DFT results

| Compound | Case | Functional | Remark | Result |
|---|---|---|---|---|
| Co(0001) (clean surface) | reaction Ru(EtCp)2 → Ru(EtCp)* + EtCp* (Ru(EtCp)2 = bis(ethylcyclopentadienyl)ruthenium), lateral cell area: 0.84 nm² | optB88-vdW//r²SCAN+rVV10 | not checked against measurements | E(adsorbed products) − E(separated reactants), with the surface annealed -2.02 eV |
| elementary step cyclo[CCHCHCHCHCH]_ads → cyclo[CCCHCHCHCH]_ads + H_ads at the Si-terminated Mo3Si(110) surface | - | rev-vdW-DF2 | not checked against measurements | energy change of the surface reaction, each species adsorbed on its own 0.37 eV |
| strained Si0.5Ge0.5(001)-(2×1):H, lattice-matched in plane to Si (strain −2.0%) | reaction SiH2(g) + H* → SiH3* (insertion in a surface bond) at a surface Si atom, 2.36 nm² slab cell | rev-vdW-DF2//r²SCAN+rVV10 | not checked against measurements; a structure isn't fully relaxed; one random arrangement of the alloy | reaction energy relative to the separated reactants -2.76 eV |
| (2×1)-reconstructed Si(100) carrying one F on every dimer atom | etch step (*Si)2(*SiF)SiF + H(g) → (*Si)(*SiF)SiHF + *Si• (H• breaking the Si-Si back bond), lateral cell area of 1.18 nm² | HSE06-D3(BJ)//r²SCAN+rVV10 with a ωB97M-V cluster correction | not checked against measurements | reaction energy from the separated reactants to the product -1.08 eV |
| ZnO(0001) (wurtzite, hydroxylated, bridging OH 5.6/nm²) | reaction SiMe3(NMe2) → SiMe3* + NMe2* (SiMe3(NMe2) = (dimethylamino)trimethylsilane), lateral cell area: 1.08 nm² | HSE06-D3(BJ)//r²SCAN+rVV10 | not checked against measurements; other bonds change too; the polar slab has an unscreened field | E(adsorbed products) − E(separated reactants), with the surface annealed -2.00 eV |
| clean GaP(110) surface | reaction Si (adatom) + Ga (top layer) → Si (top layer) + Ga (adatom) (an adatom's exchange into the top layer), 1.25 nm² slab cell | r²SCAN+rVV10 | not checked against measurements | energy change of the reaction -0.80 eV |
| reaction Ir(Cp)* + H* → Ir* + CpH* on Ir(211) | - | r²SCAN+rVV10//rev-vdW-DF2 | this method puts whole depositions too far uphill | energy change of the surface reaction, each species adsorbed on its own 0.32 eV |
| the reaction cyclo[CH(SiI3)CHCHCHCH]* → (Cp)* + SiI3* on Si-terminated C49-TiSi2(021) (axes a < c < b) | - | optB88-vdW//rev-vdW-DF2 | not checked against measurements; the surface itself rearranges; an adsorbate has partly split | energy change of the surface reaction, each species adsorbed on its own -0.50 eV |
| dissociation of adsorbed CH3CH2CH3 into adsorbed CH3CH2CH2 and an adsorbed H atom on Si-terminated IrSi(011) (axes b < a < c) | - | r²SCAN+rVV10//rev-vdW-DF2 | not checked against measurements | energy change of the surface reaction, each species adsorbed on its own -0.68 eV |
| elementary step Ti(CH3)* → Ti(CH2)* + H* at the N/Ti-terminated (100) surface of TiN | - | r²SCAN+rVV10//rev-vdW-DF2 | this method puts whole depositions too far uphill | energy change of the surface reaction, each species adsorbed on its own 0.82 eV |
| the reaction CH3CHC(O)CHCCHCHC* → CH3CHC(O)CHC* + CHCHC* on Ru(0001) | - | optB88-vdW//rev-vdW-DF2 | not checked against measurements | energy change of the surface reaction, each species adsorbed on its own 0.24 eV |
| the reaction CH2CHCHC* → CHCHCHC* + H* on Si-terminated TiSi(210) (axes b < c < a) | - | r²SCAN+rVV10//rev-vdW-DF2 | not checked against measurements | energy change of the surface reaction, each species adsorbed on its own -0.41 eV |
| surface reaction AlCl2* → AlCl* + Cl* on the Al-terminated γ-TiAl(110) surface | - | RPBE//rev-vdW-DF2 | this method puts whole depositions too far uphill | energy change of the surface reaction, each species adsorbed on its own 0.21 eV |
| W(110) (clean surface) | reaction Mo(CO)6 → Mo(CO)6* (between the inhibitors) at a full inhibitor layer of isopropanol (bound by iPrOH → C3H7O* + ½ H2; 4.0 per nm²), lateral cell area: 1.48 nm² | optB88-vdW//r²SCAN+rVV10 | not checked against measurements; the inhibitors move aside, over an unknown barrier | energy change of reaction from isolated reactants to adsorbed products -2.14 eV |
| hydrogenated a-SiCN containing 39 atom % H (Si36N22C28H54 supercell) | reaction Si-CH3 + HBr → Si-Br + CH4 of one molecule with one Si-CH3 bond, representative scissile bond of 1.86 Å, attacked Si center bearing 2 N and 2 C, departing C bearing 3 H and 1 Si, angled 110°, 110° and 113° from that bond | r²SCAN on r²SCAN+rVV10 geometries | the same calculation in r2SCAN+rVV10 missed its lab check on reaction energies; the glass is a bond-switching model | E(reacted glass) + E(gas-phase by-product) − E(pristine glass) − E(gas-phase reactant) -1.22 eV |
| CH3CH(CH2)CH3 ligand loss from Al(CH3CH(CH2)CH3)F* to give AlF* and CH3CH(CH2)CH3* on the Al-terminated (110) surface of Al3Ti | - | RPBE//rev-vdW-DF2 | this method puts whole depositions too far uphill | energy change of the surface reaction, each species adsorbed on its own 0.53 eV |